Computed values

crystal & symmetry & system & method & remark & result & measured \\
\hline
InBi & P4/nmm & (100) surface, 9.8 Å film & LDA & doubtful & DOS near E_F (about ±0.2 eV) 0.367 states/eV per atom & - \\
germanium(IV) oxide (GeO₂) & - & (001) film, t ≈ 7 Å, outermost Ge atoms replaced with Sn & PBEsol & - & nearest-neighbor distance averaged over all atoms 1.908 angstrom; z_max − z_min of the atomic positions 6.252 angstrom; distance from a substituted site to the nearest host atom in the film 1.960 angstrom & - \\
trigonal In₂AlSb₃ & P3m1 & (112̄0) surface plane, 4.5 Å thick film & r²SCAN & - & γ_surf 0.41 J/m^2 & - \\
wurtzite MgO & P63mc & (11-20) surface, 9.9 Å film & LDA & doubtful: it includes the strain energy of another functional's geometry & γ_surf 1.69 J/m^2 & MgO (Fm-3m): mean surface energy = 1 J/m² (298 K, in vacuum or inert gas) \\
Zr2SnGeO8 & I-42m & - & PBE & - & reciprocal of the direction-averaged inverse hole effective mass 2.049 m_e & - \\
rhombohedral cobalt monoaluminide (CoAl) & R3̄m & (101̄0) surface plane, 3.9 Å thick film & PBEsol & - & nearest-neighbor distance averaged over all atoms 2.349 angstrom; slab thickness between the outermost nuclei 2.700 angstrom; shortest interatomic distance 2.321 angstrom & - \\
monoclinic In₆Ga₂As₇N & Pm & - & PBEsol & - & formation enthalpy -0.10 eV per atom & - \\
rock-salt cadmium(II) selenide & - & (001) surface plane, 17.2 Å thick film & PBEsol & doubtful & DOS near E_F (about ±0.2 eV) 0.211 states/eV per atom & - \\
tetragonal GeSi₅ & I4̄m2 & (100) surface plane, 3.9-Å-thick slab passivated with hydrogen & HSE06@PBE & - & ionization potential (IP) 5.48 eV & - \\
Ba2SrTi3O9 & P-3m1 & - & r²SCAN & doubtful & reciprocal of the direction-averaged inverse hole effective mass 1.183 m_e & - \\
tetragonal Mg₂AgCuAs₂ & P4̄m2 & (001) surface plane, 13.3 Å thick film & PBE & - & γ_surf 0.50 J/m^2 & - \\
L21 MnNi₂Sb & - & (110) surface plane, 4.2 Å thick film & r²SCAN & - & E_vac − E_F 4.32 eV & - \\
monoclinic In₅P₃As₂ & Cm & (010) surface plane, 8.6 Å thick film & r²SCAN & - & electron affinity (EA) 4.00 eV & - \\
orthorhombic cadmium monoantimonide (CdSb) & Pbca & (100) surface plane, 12.8 Å thick film & vdW-DF-cx & - & ionization potential (IP) 4.54 eV & - \\
tetragonal YSc₄N₅ & I4/m & - & r²SCAN & - & reciprocal of the direction-averaged inverse hole effective mass 0.357 m_e & - \\
2H-germanium & - & (0001) surface plane, 16.8-Å-thick slab passivated with hydrogen & rSCAN & - & calculated band gap E_g 0.15 eV & - \\
monoclinic HfTiNbVO₈ & Cm & - & r²SCAN & - & formation enthalpy -3.14 eV per atom & - \\
orthorhombic yttrium monoaluminate (YAlO₃) & Pnma & (100) surface plane, 5.3 Å thick film & PBEsol & - & ionization potential (IP) 5.80 eV & - \\
rhombohedral GeSb₂Se₄ & R3m & - & rev-vdW-DF2 & - & length of lattice vector a 4.034 angstrom; unit-cell parameter c 38.82 angstrom & - \\
GaAlPSb & - & (11-20) film, thickness: approx. 8 Å, indexing: ordered cell & PBE & - & length of lattice vector a 6.847 angstrom; unit-cell edge length b 7.175 angstrom; nearest-neighbor distance averaged over all atoms 2.436 angstrom; z_max − z_min of the atomic positions 7.307 angstrom & - \\
orthorhombic Ti₂ZnSi & Pmmm & (110) surface plane, 8.9 Å thick film & PBEsol & - & γ_surf 1.84 J/m^2 & - \\
Nb3Te4 & P63/m & (0001) surface, 9.1 Å film & LDA & - & E_vac − E_F 4.70 eV & - \\
monoclinic sodium metaantimonite (NaSbO₂) & C2/c & (001) surface plane, 4.4 Å thick film & r²SCAN & - & nearest-neighbor distance averaged over all atoms 2.019 angstrom; slab thickness between the outermost nuclei 2.356 angstrom; shortest interatomic distance 1.893 angstrom & - \\
monoclinic Ti₆CN₅ & P2/m & substitutional Mo impurity at the Ti site (site 2 of 4), 1/12 substitution & PET-OMat-S (machine-learned potential) & - & ΔE_sub 2.97 eV & - \\
orthorhombic Hf₂Zr₃N₅ & Immm & (010) surface plane, 9.1 Å thick film & PBEsol & - & E_vac − E_F 2.23 eV & - \\
orthorhombic WHfMo₂Se₈ & Pmm2 & - & MACE-MPA-0 (machine-learned potential) & doubtful: it includes the strain energy of another functional's geometry & formation enthalpy -0.70 eV per atom & - \\
monoclinic HfTiS₂Se₂ & P2/m & - & optB88-vdW & doubtful & DOS near E_F (about ±0.2 eV) 0.130 states/eV per atom & - \\
B20 manganese silicide & - & substitutional Zn impurity at the Si site, Zn doping level: 12.5% & PBE & - & DOS near E_F (about ±0.4 eV) 0.719 states/eV per atom; electron spin polarization in an energy window around E_F -14.47 %; net spin magnetisation per cell 9.561 μ_B; maximum atom-resolved spin moment 1.613 μ_B & - \\
orthorhombic Ti₂AlN & Cmcm & neutral Al vacancy, 32-atom supercell, -0.5% in-plane biaxial strain, (101̄0)-oriented in the ordered crystal's frame & r2SCAN+rVV10 & - & DOS near E_F (about ±0.4 eV) 0.509 states/eV per atom & - \\
RuNiGeSi & P21 & - & PBEsol & without LO-TO splitting & maximum zone-center phonon frequency (no LO-TO splitting) 380 1/cm & - \\
rhombohedral Sn₂SeTe & R3̄m & (112̄0) surface plane, 8.7 Å thick film & LAK & - & electron affinity (EA) 3.65 eV & - \\
NbW2C2N & P3m1 & P substituting for N, 1 in 4 & LDA & - & DOS near E_F (about ±0.4 eV) 0.197 states/eV per atom & - \\